Computed values

## ScTi9N9 (space group P-1), dilute Sb solute
r2SCAN results
solution energy of Sb relative to its pure element: 6.09 eV
solution energy of Sb at the solubility limit: 6.88 eV
volume change per Sb solute atom: 7.4 Å^3

## technetium silicide (Tc5Si3) (space group I4/mcm, tetragonal), (110) facet
r2SCAN results
electron work function: 4.86 eV

## LaP3O9 (space group C2221, orthorhombic)
HSE06 results
n-type Fermi surface complexity factor Nv*K* from HSE06: 1
HSE06 electron effective mass along the lightest direction: 0.54 m₀
maximum eigenvalue of the electron effective mass tensor at the HSE06 level: 0.63 m₀
minimum vertical separation between the two lowest conduction bands near the CBM (HSE06): 0.33 eV
assured Nv*K* for electrons (HSE06): 1
assured HSE06 electron DOS effective mass: 0.57 m₀

## Sc3RhO6 (space group R-3), (21-34) surface
r2SCAN results
γ_surf: 1.53 J m⁻²

## scandium vanadium oxide (ScVO3) (space group Ibca, orthorhombic)
HSE06 results
remark: the magnetic order is undecided
magnetic moment: 0.40 Bohr magnetons per atom

## La4Ni3Ir (space group Pmm2), (111) surface, no spin
LDA results
γ_surf: 1.05 J m⁻²

## Ag2CdSnSe3S (space group Cm), interstitial O
the study of a defect (r2SCAN+rVV10, against HSE06's band edges) results
ΔEf of the defect at midgap under optimal growth conditions for its formation: 1.89 eV
interstitial formation energy at mid-gap (elemental reference): -0.43 eV

## barium iridium oxide (Ba2IrO4) (space group I4/mmm, tetragonal), neutral vacant oxygen site (VO)
r2SCAN results
ΔM_tot per vacancy: 2.16 μB

## Sr5Ag2 (space group C2/c), neutral Sr vacancy
r2SCAN results
ΔM_tot per vacancy: -1.7 μB

## Ag2CuAsSe4 (space group I-4, tetragonal)
HSE06 results
calculated E_gap: 0.41 eV

## CaTeO3 (space group P21, monoclinic)
r2SCAN+U, scaled to measurement results
r²SCAN+U emission energy Eem of Mn²⁺: 1.72 eV

## bismuth indium sulfide (Bi4InS7) (space group Cm, monoclinic)
r2SCAN+rVV10 results
crystal density: 6.58 g/cc
E_compound − E_competing phases: 76 meV atom⁻¹
cohesion energy: 3.30 eV per atom
electronic density of states at the Fermi level N(EF): 0.38 per eV per atom